Simulation summary

| Crystal | Symmetry | Functional | Result |
|---|---|---|---|
| ordered BaMg0.5Zn0.5 | Fm-3m | r2SCAN | mean Bader basin volume (Ba) 34.4 Å³; mean Bader basin volume (Mg) 41.5 Å³; mean Bader basin volume (Zn) 41.7 Å³ |
| Sc-Ru-Ga compound Sc2RuGa3 | P63/mmc | r2SCAN | mean Bader basin volume (Sc) 11.9 Å³; mean Bader basin volume (Ru) 22.6 Å³; mean Bader basin volume (Ga) 17.8 Å³ |
| Mg-Rh-Zn compound MgRhZn | Imma | r2SCAN | mean Bader basin volume (Mg) 6.3 Å³; mean Bader basin volume (Rh) 25.3 Å³; mean Bader basin volume (Zn) 15.2 Å³ |
| potassium uranium titanium nitride (K2UTiN4) | P2/m | r2SCAN | mean Bader basin volume (K) 17.8 Å³; mean Bader basin volume (U) 15.2 Å³; mean Bader basin volume (Ti) 8.3 Å³; mean Bader basin volume (N) 15.0 Å³ |
| Ag2Au3Zn2 | C2/m | r2SCAN | mean Bader basin volume (Ag) 16.2 Å³; mean Bader basin volume (Au) 19.3 Å³; mean Bader basin volume (Zn) 12.5 Å³ |
| LaPt3Ge2 | P63/mmc | r2SCAN | mean Bader basin volume (La) 21.2 Å³; mean Bader basin volume (Pt) 19.9 Å³; mean Bader basin volume (Ge) 15.9 Å³ |
| Y-Mg-Ga-Sn compound YMgGaSn | Pmmm | r2SCAN | mean Bader basin volume (Y) 17.1 Å³; mean Bader basin volume (Mg) 8.0 Å³; mean Bader basin volume (Ga) 28.6 Å³; mean Bader basin volume (Sn) 36.0 Å³ |
| yttrium platinum fluoride (YPtF7) | P21/c | r2SCAN | mean Bader basin volume (Y) 11.8 Å³; mean Bader basin volume (Pt) 12.1 Å³; mean Bader basin volume (F) 14.0 Å³ |